With r2SCAN+U, we obtain for Fe$_{4}$ErBaO$_{7}$ (space group #5) a calculated density of 6.00 g/cm^3.
Calculations on ThMn2Ge2 (space group I4/mmm) with r2SCAN yield a colour parameter L* of 76, a CIELAB red-green coordinate a* of -1, a b* of 4 and a CIELAB chroma of 4.
With r2SCAN+U, we obtain for CoLi$_{5}$F$_{8}$ (space group #65) an a-axis hole mass m$_{h}$,a of 7.9 m₀.
Calculations on LaBaLiTeO$_{6}$ (space group #216) with r2SCAN shifted to the HSE06 gap yield a direct absorption edge (α = 10 μm⁻¹) of 5.57 eV, an α$_{dir}$(589 nm) of 0.00 per μm and an ideal solar conversion efficiency of a 0.5 micron thick PV cell without phonon-assisted absorption of 0.0 %.